Calculated properties

r2SCAN meta-GGA run on HfNi6Si4 in P-6m2, neutral H interstitial, 33-atom cell, from the pure elements finished: E_form = 0.7 eV
HSE03 run on MgY₃Ir₂ in #123 finished: theoretical electronic band gap = 0.0 eV
HSEsol run on NaIO3 in Pnma, (100) surface, 12.8 Å film (remark: doubtful: it includes the strain energy of another functional's geometry) finished: surface formation energy = 0.3 J/m²
DFT (PBEsol) run on ordered IrGa₀.₇₅Al₀.₂₅ in #123 finished: N(E) within ~0.4 eV of E_F = 0.310 states/eV per atom
PBEsol+D3(BJ) run on BeCdSSe (112̄0) in #156, 17.1 Å film finished: E_vac − E_VBM = 5.1 eV
DFT (PBEsol) run on NbCo2Ni in R-3m, (0001) surface, 12.3 Å film finished: net magnetic moment μ = 0.3 μB/atom
r2SCAN meta-GGA run on V₆MnIn in #200, titanium on the manganese site, 1 in 4 finished: substitution energy = 0.2 eV
DFT-LDA run on WCl₄ in #12, bromine on the chlorine site (site 1 of 3), 1 in 24 (remark: doubtful: it includes the strain energy of another functional's geometry) finished: substitution energy = 0.4 eV
PET-OMat-S (machine-learned potential) run on VRh₄Pt₄ in #139 finished: lowest zone-center optical phonon frequency (negative if imaginary) = 98.85 cm⁻¹
SCAN+rVV10 run on Zn₂In₂PNO₂ in #6 (remark: doubtful: it includes the strain energy of another functional's geometry) finished: ΔH_mix relative to ZnInNO (Pmc21) and ZnInPO (Pmc21) = 68.06 meV per atom
r2SCAN meta-GGA run on CaAg₄P₂ (001) in #136, 4.1 Å film finished: electron affinity (EA) = 3.8 eV
r2SCAN meta-GGA run on CuInTe2 in I-42d, Si substituting for In, 1 in 8 finished: cell length a = 6.227 Å, unit-cell parameter c = 12.40 Å, mean distance between the dopant and its 4 nearest neighbours = 2.721 Å, relative change in volume per atom = -0.913 %
PET-MAD-S 1.6 (machine-learned potential) run on Ba6SbAsCl2Br4 in I4/mmm finished: VRH shear modulus G = 14.51 GPa, E_VRH = 36.48 GPa, maximum zone-centre phonon frequency ω_max of the modelled cell = 139.8 cm⁻¹, ΔH_mix relative to Ba₃AsClBr₂ (P4/mmm) and Ba₃SbClBr₂ (P4/mmm) = -2.027 meV per atom, Voigt-Reuss-Hill Poisson ratio ν_VRH = 0.257, polycrystalline longitudinal sound velocity = 3.330 km/s
LDA+SOC run on ordered YTe₀.₅Se₀.₅ (110) in #99, 11.6 Å film finished: N(E) within ~0.2 eV of E_F = 0.637 states/eV per atom
r2SCAN meta-GGA run on V₅Au in #65, neutral antisite vanadium on the gold sublattice, 24-atom cell finished: mean outward relaxation of the nearest neighbours around the defect = -0.050 Å, maximum displacement of a host atom from its unrelaxed position = 0.113 Å
r2SCAN+SOC run on YNb₂Ru₃ (110) in #123, 6.7 Å film finished: work function = 4.1 eV
HSE06 hybrid DFT run on In₃NP₂ (110) in #36, 7.7 Å film finished: electron affinity (EA) = 3.9 eV
DFT (PBEsol) run on A15 Cr₃Si, silver on the silicon site, 1 in 8 finished: N(E) within ~0.4 eV of E_F = 0.685 states/eV per atom
r2SCAN-L run on PtGeTe (010) in #29, 12.6 Å film finished: electron affinity (EA) = 5.0 eV
HSE06 hybrid DFT run on MgSnZn2O4 in Cm, Cd substituting for Zn (site 2 of 2), 1 in 8 finished: theoretical width of the largest electronic gap close to E_F = 1.994 eV, theoretical highest occupied to lowest unoccupied eigenvalue gap = 1.994 eV
r2SCAN+SOC run on Ti₂SnN (112̄0) in #194, 4.7 Å film finished: N(E) within ~0.2 eV of E_F = 0.721 states/eV per atom
r2SCAN+rVV10 run on HfSn₃S₂Se₆ in #6, arsenic on the sulfur site (next to 1 Hf and 2 Sn), 1 in 4 finished: theoretical highest occupied to lowest unoccupied eigenvalue gap = 0.000 eV
PBEsol+DMFT run on CoNiCuAl₃ in #99 finished: theoretical electronic band gap = 0.0 eV
DFT (PBEsol) run on NaScPb₂O₆ in #146, neutral scandium self-interstitial, 30-atom cell, from the pure elements finished: E_form = -5.9 eV